{"formula": "H-terminated Ge(111) (one H per surface Ge atom)", "case": "etch step (*Ge)2GeF2 → the surface without it + GeF2(g) (GeF2 leaving; once the site has reacted with 1 HF), in-plane cell area of 1.25 nm²", "xc": "rev-vdW-DF2//r²SCAN+rVV10", "remark": "r2SCAN+rVV10 missed its lab check on desorption", "energy of reaction to form the isolated products [eV]": 1.44}
{"formula": "hexagonal GaN", "case": "K_Ga defect, charge +1, spin 3/2, about Cs symmetry, nucleus: Ga with 4 N at 1.93 to 1.95 Å, 1.95 Å from the atom with the most spin, mean of 2 alike", "xc": "hybrid DFT (HSE06)", "remark": "a state with opposed spins is lower; the ground state is unsure; the isotropic part lacks core polarization", "isotropic hyperfine parameter a(⁶⁹Ga) [MHz]": -29.9, "Ga-69 dipolar hyperfine constant A_dip (A∥ = A_iso + 2A_dip) [MHz]": 0.43}
{"formula": "aqueous cleavage of the Ge-O bond of Ge(GeH3)(OH)2-OGeH3 (a cluster model of germanium's native oxide) by acid hydrolysis with H3O⁺", "case": "with 3 extra explicit water molecules and 1 M etchant, via an associative route", "xc": "ωB97M-V/C-PCM//B3LYP-D4", "remark": "this method missed its lab check; probably too high, as the hydronium must stay beside the bond", "ΔG of the reactant complex vs. separated reactants (25 °C) [kJ/mol]": 17.4, "relative Gibbs energy of TS1 (Ge-O bond forming and H transfer, 25 °C, separated reactants taken as zero) [kJ/mol]": 39.7, "Gibbs free energy of the intermediate (adduct) relative to the separated reactants at 25 °C [kJ/mol]": 37.3, "Gibbs free energy ΔG at 25 °C of the second transition state, in which the Ge–O bond breaks and H is transferred, referenced to infinitely separated reactants [kJ/mol]": 43.8, "free energy of the product complex with respect to the isolated reactants at 25 °C [kJ/mol]": 36.2}
{"formula": "(Y, Cl) co-doped rutile TiO₂ with 1 Y replacing Ti and 1 Cl replacing O in 16 formula units", "case": "most stable ordering identified (Cm), optimized at zero stress", "xc": "HSE06 on r²SCAN+rVV10 geometries", "remark": "not checked against measurements; the rutile cell can't hold a distortion that may lower it", "calculated bandgap [eV]": 3.57}